Simulation summary

Rb2S (space group Pnma) | r²SCAN | formation enthalpy: -1.20 eV atom⁻¹ [expt.: Rb2S (Fm-3m): formation enthalpy -361 kJ/mol (298 K)]